Relaxed structures from a DFT study of F on N's site at the perfect basal screw dislocation in GaN (P63mc)

They can include metastable forms and reference structures, such as a clean host or a free molecule. Learned potentials proposed many of the starting structures, and made any amorphous part.

The defect in the dipole's cell (FGa288N287), relaxed in r2SCAN:
576
Lattice="16.6421 -15.5336 1.5917 16.5744 15.5336 -1.592 0 0 12.7345" pbc="T T T"
N 23.269 7.448 -0.706
Ga 10.373 8.065 -0.616
N 12.212 7.444 -0.467
Ga 21.432 8.098 -0.53
N 21.436 10.049 -0.501
Ga 12.219 10.663 -0.469
N 21.414 4.916 -0.438
Ga 12.222 5.493 -0.415
N 17.74 7.463 -0.415
Ga 15.899 8.092 -0.398
N 15.902 10.042 -0.393
Ga 17.741 10.684 -0.394
Ga 21.352 2.992 -0.306
N 15.905 4.866 -0.321
Ga 17.738 5.515 -0.337
N 17.736 12.633 -0.315
Ga 15.899 13.266 -0.282
N 12.204 2.262 -0.189
N 17.723 2.277 -0.157
Ga 15.888 2.917 -0.157
N 15.924 -0.318 0.127
N 21.375 -0.322 0.127
Ga 17.745 0.331 0.098
Ga 12.238 0.317 0.175
N 3.861 2.276 0.214
Ga 29.747 2.915 0.199
N 17.766 -2.903 0.321
Ga 15.924 -2.268 0.293
N 26.007 2.247 0.347
N 12.245 -2.916 0.384
Ga 21.453 -2.275 0.419
N 10.429 -0.323 0.373
Ga 10.412 -2.266 0.527
N 10.403 -5.494 0.646
Ga 7.61 2.902 0.565
N 7.613 4.854 0.619
Ga 26.046 5.497 0.608
Ga 23.297 -4.885 0.666
N 23.298 -2.897 0.683
Ga 6.701 -4.843 0.929
N 24.216 4.833 0.94
Ga 24.202 8.093 0.865
N 27.023 -5.514 0.963
N 6.69 -2.89 0.961
Ga 24.225 2.877 0.954
Ga 9.444 5.483 0.973
N 9.433 7.441 0.965
Ga 27.025 -2.282 1.109
N 20.501 7.469 1.08
Ga 13.139 8.08 1.132
N 13.143 10.031 1.127
Ga 20.507 10.683 1.109
N 28.854 -2.917 1.236
Ga 4.855 -2.268 1.175
N 9.393 2.248 1.243
N 13.149 4.857 1.199
Ga 20.499 5.526 1.172
N 14.978 7.452 1.193
Ga 18.662 8.1 1.171
N 18.665 10.049 1.187
Ga 14.982 10.673 1.203
N 27.002 -0.324 1.339
Ga 6.645 0.352 1.319
N 20.481 2.282 1.34
N 18.666 4.875 1.258
Ga 14.982 5.502 1.259
N 14.98 12.623 1.295
Ga 18.661 13.269 1.284
N 4.839 -0.318 1.396
Ga 28.867 0.318 1.449
N 14.968 2.27 1.449
Ga 13.134 2.91 1.393
Ga 18.645 2.926 1.411
N 32.538 -0.318 1.475
Ga 1.152 0.329 1.492
N 15.002 -13.264 1.734
N 18.697 -0.314 1.712
Ga 14.995 0.322 1.701
Ga 20.516 0.352 1.714
Ga 18.681 -12.613 1.76
N 13.174 -0.323 1.781
N 28.813 2.261 1.787
Ga 4.795 2.925 1.846
N 18.696 -10.662 1.917
Ga 15.015 -10.03 1.923
N 15.007 -2.909 1.901
Ga 13.168 -2.271 1.949
Ga 18.687 -2.266 1.903
Ga 26.996 2.936 1.918
N 13.178 -10.673 1.986
Ga 20.532 -10.027 2.005
N 15.007 -8.08 1.993
Ga 18.69 -7.443 2.011
N 18.695 -5.49 1.999
Ga 15.006 -4.858 1.99
N 20.531 -2.902 2.012
Ga 9.444 0.319 1.956
N 6.59 2.244 2.03
N 20.53 -8.077 2.101
Ga 13.167 -7.444 2.056
N 13.17 -5.497 2.069
Ga 20.531 -4.862 2.078
N 9.463 -8.087 2.223
Ga 9.472 -4.852 2.25
N 9.463 -2.903 2.16
N 26.994 4.862 2.164
Ga 6.663 5.484 2.202
Ga 24.237 -7.461 2.315
N 24.245 -5.487 2.298
Ga 24.257 -2.556 2.311
F 24.41 -0.532 2.323
N 7.634 -5.489 2.498
Ga 7.64 -2.253 2.542
Ga 23.279 5.493 2.541
N 23.272 7.443 2.476
Ga 26.112 -4.912 2.554
N 10.389 4.849 2.603
Ga 10.373 8.063 2.577
N 26.095 -2.942 2.665
N 23.248 2.147 2.686
N 21.445 4.858 2.748
N 12.213 7.444 2.718
Ga 21.436 8.098 2.655
N 21.438 10.048 2.683
Ga 12.225 10.654 2.72
N 3.923 -2.9 2.767
N 7.688 -0.311 2.757
Ga 10.376 2.904 2.832
Ga 12.222 5.493 2.769
Ga 17.74 5.51 2.846
N 17.74 7.458 2.768
Ga 15.9 8.09 2.785
N 15.904 10.039 2.791
Ga 17.743 10.681 2.79
Ga 29.789 -2.276 2.853
Ga 21.431 2.908 2.891
N 15.906 4.864 2.863
N 17.738 12.631 2.869
Ga 15.903 13.265 2.903
N 29.791 -0.324 3.029
Ga 3.904 0.34 3.037
Ga 26.326 0.398 3.013
N 12.204 2.261 2.994
N 17.725 2.273 3.021
Ga 15.891 2.915 3.024
N 2.079 -0.315 3.057
Ga 31.623 0.323 3.086
N 17.758 -13.259 3.329
Ga 15.929 -12.617 3.339
N 15.929 -0.319 3.307
N 21.496 -0.338 3.349
Ga 17.753 0.328 3.274
Ga 12.237 0.317 3.357
N 3.861 2.275 3.398
Ga 29.751 2.917 3.388
N 15.936 -10.669 3.502
Ga 17.773 -10.027 3.514
N 17.767 -2.906 3.501
Ga 15.926 -2.269 3.476
N 26.048 2.255 3.539
N 21.462 -10.657 3.599
Ga 12.256 -10.025 3.599
N 17.769 -8.077 3.596
Ga 15.929 -7.443 3.584
N 15.931 -5.493 3.583
Ga 17.767 -4.857 3.581
N 12.244 -2.917 3.567
Ga 21.454 -2.291 3.61
N 10.429 -0.323 3.556
Ga 23.243 0.39 3.627
N 12.24 -8.079 3.656
Ga 21.457 -7.459 3.709
N 21.457 -5.504 3.689
Ga 12.242 -4.863 3.666
Ga 10.412 -2.266 3.71
Ga 7.609 2.901 3.749
Ga 10.399 -7.446 3.801
N 10.403 -5.496 3.828
N 7.612 4.852 3.803
Ga 26.059 5.5 3.799
N 23.301 -8.09 3.885
Ga 23.293 -4.91 3.892
N 23.281 -2.939 3.883
Ga 24.204 8.091 4.048
Ga 6.702 -4.843 4.113
N 6.691 -2.89 4.144
N 24.226 4.845 4.121
N 27.025 -5.516 4.161
Ga 24.242 2.91 4.153
Ga 9.445 5.479 4.158
N 9.434 7.433 4.152
Ga 27.045 -2.296 4.314
Ga 20.506 5.508 4.341
N 20.504 7.456 4.256
Ga 13.139 8.079 4.319
N 13.145 10.029 4.316
Ga 20.507 10.683 4.292
N 28.869 -2.93 4.419
Ga 4.856 -2.268 4.359
N 9.392 2.248 4.426
N 13.148 4.857 4.383
N 18.669 4.869 4.439
Ga 14.982 5.501 4.442
N 14.979 7.451 4.377
Ga 18.665 8.095 4.352
N 18.667 10.044 4.37
Ga 14.983 10.67 4.387
Ga 6.645 0.351 4.502
N 20.477 2.26 4.52
N 14.984 12.62 4.48
Ga 18.662 13.269 4.469
N 27.115 -0.353 4.551
N 4.838 -0.318 4.579
N 14.967 2.269 4.629
Ga 13.133 2.909 4.575
Ga 18.649 2.92 4.587
N 32.543 -0.319 4.661
Ga 1.156 0.329 4.676
Ga 28.924 0.319 4.671
N 15.006 -13.263 4.918
Ga 18.681 -12.613 4.943
N 18.689 -0.323 4.888
Ga 14.995 0.321 4.879
Ga 20.505 0.328 4.894
N 13.174 -0.324 4.962
N 28.834 2.263 4.979
Ga 4.795 2.924 5.03
N 18.696 -10.663 5.101
Ga 15.016 -10.029 5.107
N 15.007 -2.91 5.083
Ga 13.168 -2.272 5.131
Ga 18.685 -2.274 5.087
Ga 9.443 0.318 5.139
N 13.179 -10.672 5.168
Ga 20.533 -10.027 5.191
N 15.007 -8.08 5.176
Ga 13.168 -7.443 5.241
Ga 18.69 -7.443 5.196
N 18.692 -5.492 5.184
Ga 15.006 -4.859 5.173
N 20.525 -2.908 5.199
N 24.327 -0.334 5.203
N 6.59 2.243 5.214
Ga 27.015 2.923 5.152
N 20.53 -8.078 5.288
N 13.17 -5.497 5.253
Ga 20.529 -4.864 5.266
N 9.463 -2.904 5.343
N 9.467 -8.087 5.408
Ga 9.472 -4.852 5.433
N 27 4.859 5.353
Ga 6.662 5.482 5.387
Ga 24.24 -7.469 5.506
N 24.248 -5.512 5.488
Ga 24.26 -2.282 5.467
N 7.635 -5.49 5.681
Ga 26.086 -4.877 5.738
Ga 7.641 -2.254 5.726
Ga 23.272 5.497 5.727
N 23.271 7.446 5.658
N 26.076 -2.922 5.844
N 10.389 4.847 5.787
Ga 10.369 8.073 5.759
Ga 21.433 8.095 5.833
N 7.688 -0.311 5.941
N 23.201 2.223 5.857
N 21.432 4.874 5.932
N 12.21 7.445 5.902
N 17.74 7.458 5.95
N 21.437 10.046 5.865
Ga 12.215 10.66 5.902
N 3.924 -2.9 5.95
Ga 29.794 -2.281 6.043
Ga 10.376 2.903 6.016
N 15.904 4.864 6.045
Ga 12.22 5.494 5.952
Ga 17.739 5.51 6.024
Ga 15.9 8.09 5.968
N 15.904 10.039 5.976
Ga 17.743 10.68 5.972
Ga 26.078 0.323 6.106
Ga 21.402 2.927 6.074
N 17.739 12.63 6.053
Ga 15.904 13.264 6.089
N 2.081 -0.315 6.243
N 29.818 -0.333 6.236
Ga 3.905 0.34 6.221
N 12.203 2.261 6.176
N 17.721 2.272 6.199
Ga 15.887 2.915 6.204
Ga 31.636 0.323 6.282
Ga 17.744 0.328 6.45
N 17.761 -13.259 6.514
Ga 15.931 -12.617 6.525
N 15.922 -0.32 6.487
N 21.449 -0.326 6.539
Ga 12.236 0.316 6.539
Ga 23.253 0.35 6.619
N 3.862 2.275 6.582
Ga 29.761 2.918 6.581
N 15.937 -10.668 6.686
Ga 17.774 -10.026 6.699
N 12.245 -2.917 6.75
N 17.764 -2.907 6.685
Ga 15.924 -2.27 6.659
N 10.428 -0.324 6.739
N 26.012 2.249 6.715
N 21.462 -10.659 6.783
Ga 12.26 -10.026 6.785
N 12.242 -8.079 6.84
N 17.769 -8.077 6.781
Ga 15.929 -7.443 6.768
N 15.93 -5.494 6.767
Ga 12.243 -4.862 6.85
Ga 17.766 -4.858 6.766
Ga 21.46 -2.281 6.792
Ga 21.463 -7.449 6.894
N 21.468 -5.494 6.872
Ga 10.412 -2.267 6.893
Ga 7.61 2.9 6.933
Ga 10.401 -7.443 6.986
N 10.404 -5.494 7.012
N 23.296 -2.902 7.034
N 7.613 4.851 6.987
Ga 26.055 5.504 6.983
N 23.3 -8.096 7.073
Ga 23.306 -4.861 7.052
Ga 24.203 8.094 7.23
N 27.017 -5.507 7.338
Ga 6.701 -4.843 7.295
N 6.691 -2.89 7.328
Ga 24.221 2.921 7.316
N 24.22 4.861 7.304
Ga 9.444 5.484 7.34
N 9.431 7.438 7.333
N 20.5 7.467 7.438
Ga 4.856 -2.268 7.543
Ga 27.03 -2.274 7.483
Ga 20.494 5.522 7.521
Ga 13.137 8.082 7.5
Ga 18.661 8.099 7.534
N 13.141 10.031 7.496
Ga 20.506 10.684 7.474
N 28.858 -2.925 7.601
N 9.393 2.247 7.611
N 13.146 4.858 7.566
N 18.659 4.876 7.622
Ga 14.98 5.502 7.624
N 14.977 7.452 7.559
N 18.666 10.048 7.554
Ga 14.979 10.673 7.569
N 27.052 -0.33 7.668
Ga 6.646 0.351 7.686
N 20.455 2.278 7.704
N 14.977 12.623 7.662
Ga 18.662 13.269 7.653
N 4.839 -0.318 7.764
Ga 28.865 0.319 7.828
N 14.964 2.269 7.811
Ga 13.131 2.91 7.758
Ga 18.63 2.928 7.768
N 32.55 -0.321 7.853
Ga 1.159 0.329 7.864
N 15.014 -13.263 8.106
Ga 18.682 -12.612 8.127
N 13.169 -0.324 8.145
N 18.665 -0.32 8.07
Ga 14.989 0.321 8.06
Ga 20.472 0.347 8.054
N 28.818 2.265 8.156
Ga 4.796 2.925 8.213
N 18.697 -10.661 8.285
Ga 15.019 -10.028 8.292
N 15.005 -2.911 8.266
Ga 13.167 -2.272 8.315
Ga 18.685 -2.271 8.269
Ga 9.445 0.318 8.323
Ga 26.991 2.911 8.313
N 13.183 -10.671 8.355
Ga 20.534 -10.023 8.373
N 15.008 -8.08 8.361
Ga 13.168 -7.444 8.426
Ga 18.692 -7.442 8.379
N 13.169 -5.497 8.437
N 18.695 -5.491 8.366
Ga 15.005 -4.859 8.357
Ga 20.534 -4.859 8.445
N 20.527 -2.903 8.383
N 24.319 -0.325 8.368
N 6.591 2.243 8.398
N 20.532 -8.074 8.471
N 9.464 -2.903 8.527
N 26.995 4.854 8.534
N 9.466 -8.082 8.591
Ga 9.472 -4.851 8.617
Ga 24.251 -2.267 8.641
Ga 6.663 5.485 8.568
Ga 24.237 -7.454 8.685
N 24.244 -5.494 8.663
N 23.267 7.456 8.841
N 7.635 -5.487 8.864
Ga 26.084 -4.865 8.916
Ga 7.641 -2.253 8.909
Ga 23.267 5.508 8.907
Ga 10.369 8.075 8.937
N 26.071 -2.911 9.025
N 23.18 2.29 9.017
N 10.389 4.848 8.97
Ga 21.43 8.103 9.016
N 21.436 10.052 9.049
N 3.923 -2.899 9.134
N 7.689 -0.311 9.125
N 21.421 4.898 9.115
Ga 12.22 5.495 9.136
N 12.21 7.447 9.085
N 17.738 7.463 9.134
Ga 12.214 10.664 9.082
Ga 29.784 -2.275 9.219
Ga 10.377 2.904 9.2
Ga 21.374 2.96 9.249
N 15.9 4.867 9.228
Ga 17.732 5.516 9.207
Ga 15.898 8.093 9.151
N 15.902 10.042 9.158
Ga 17.74 10.684 9.155
N 17.735 12.633 9.236
Ga 26.057 0.318 9.262
Ga 15.898 13.266 9.27
N 2.082 -0.315 9.429
N 29.792 -0.326 9.4
Ga 3.906 0.34 9.406
N 12.205 2.261 9.362
N 17.711 2.276 9.383
Ga 15.879 2.918 9.388
Ga 31.617 0.323 9.457
Ga 17.724 0.331 9.629
Ga 23.164 0.428 9.62
N 17.763 -13.258 9.699
Ga 15.934 -12.616 9.712
N 15.909 -0.321 9.67
N 21.41 -0.313 9.709
Ga 12.238 0.317 9.724
Ga 15.921 -2.27 9.842
N 3.863 2.276 9.766
Ga 29.749 2.916 9.756
N 15.939 -10.667 9.871
Ga 17.775 -10.025 9.883
Ga 17.766 -4.858 9.947
N 12.245 -2.916 9.934
N 17.762 -2.907 9.867
N 10.429 -0.323 9.924
N 25.999 2.249 9.893
N 21.463 -10.657 9.966
Ga 12.254 -10.029 9.968
N 12.24 -8.081 10.024
N 17.77 -8.076 9.964
Ga 15.929 -7.443 9.952
N 15.93 -5.493 9.951
Ga 12.243 -4.862 10.034
Ga 21.46 -2.273 9.973
Ga 21.465 -7.445 10.076
N 21.471 -5.489 10.054
Ga 10.412 -2.266 10.078
Ga 7.61 2.901 10.116
Ga 10.401 -7.441 10.169
N 10.404 -5.492 10.196
Ga 23.307 -4.847 10.228
N 23.3 -2.881 10.23
N 7.613 4.853 10.17
Ga 26.055 5.507 10.162
N 23.301 -8.092 10.253
Ga 24.202 8.093 10.416
N 27.016 -5.505 10.517
Ga 6.702 -4.843 10.479
N 6.691 -2.89 10.511
Ga 24.222 2.942 10.478
N 24.219 4.877 10.482
Ga 9.444 5.483 10.522
N 9.432 7.438 10.514
N 20.497 7.479 10.624
Ga 4.856 -2.268 10.726
Ga 27.025 -2.27 10.66
N 13.148 4.857 10.75
Ga 20.486 5.54 10.705
N 14.978 7.453 10.744
Ga 13.138 8.083 10.683
Ga 18.657 8.105 10.719
N 13.141 10.034 10.678
N 18.663 10.052 10.738
Ga 20.505 10.684 10.659
N 28.855 -2.921 10.783
N 27.04 -0.324 10.848
N 9.393 2.248 10.794
N 18.655 4.882 10.805
Ga 14.981 5.503 10.81
Ga 14.979 10.675 10.752
N 14.974 12.625 10.846
Ga 18.661 13.269 10.835
N 4.84 -0.318 10.948
Ga 6.646 0.352 10.87
N 20.444 2.291 10.885
Ga 13.133 2.91 10.944
N 32.537 -0.318 11.032
Ga 1.151 0.329 11.045
Ga 28.853 0.32 10.997
N 14.967 2.27 11
Ga 18.617 2.937 10.952
N 18.639 -0.323 11.247
Ga 20.421 0.359 11.217
N 15.006 -13.262 11.286
Ga 18.683 -12.612 11.312
N 13.173 -0.323 11.332
Ga 14.994 0.322 11.251
N 28.812 2.265 11.337
Ga 4.796 2.926 11.397
N 13.179 -10.672 11.538
N 18.697 -10.661 11.469
Ga 15.015 -10.029 11.475
N 15.007 -8.08 11.544
N 18.693 -5.489 11.55
Ga 15.006 -4.859 11.541
N 15.007 -2.909 11.452
Ga 13.168 -2.271 11.5
Ga 18.68 -2.273 11.451
Ga 9.445 0.319 11.507
Ga 26.983 2.91 11.483
Ga 20.534 -10.023 11.555
Ga 13.167 -7.445 11.609
Ga 18.691 -7.441 11.562
N 13.17 -5.497 11.621
Ga 20.53 -4.86 11.623
N 20.526 -2.903 11.564
N 6.591 2.244 11.582
N 20.532 -8.073 11.652
N 9.463 -2.903 11.711
N 24.37 -0.343 11.705
N 26.99 4.852 11.716
N 9.466 -8.08 11.774
N 24.246 -5.496 11.84
Ga 9.472 -4.852 11.801
Ga 24.265 -2.264 11.843
Ga 6.663 5.486 11.752
Ga 24.238 -7.458 11.862
N 7.634 -5.488 12.049
Ga 26.089 -4.871 12.097
Ga 7.641 -2.253 12.093
Ga 23.27 5.496 12.097
N 26.081 -2.92 12.215
N 23.168 2.354 12.168
N 10.389 4.85 12.154
N 3.922 -2.899 12.318
N 7.689 -0.311 12.309
Ga 29.78 -2.277 12.399
Ga 10.377 2.905 12.384
Ga 26.06 0.329 12.455
N 2.079 -0.315 12.61
N 29.775 -0.326 12.58
Ga 3.904 0.34 12.588
Ga 31.61 0.322 12.639
Ga 23.024 0.509 12.585
N 17.759 -13.259 12.881
Ga 15.929 -12.618 12.892
N 15.937 -10.669 13.054
N 21.463 -10.656 13.149
Ga 17.773 -10.026 13.066
N 17.769 -8.076 13.147
Ga 15.929 -7.443 13.135
N 15.931 -5.493 13.135
Ga 17.767 -4.856 13.133
Ga 12.251 -10.031 13.151
N 12.239 -8.082 13.208
N 21.462 -5.494 13.237
Ga 12.242 -4.862 13.218
Ga 21.46 -7.452 13.258
N 23.302 -8.088 13.435
Ga 10.399 -7.443 13.354
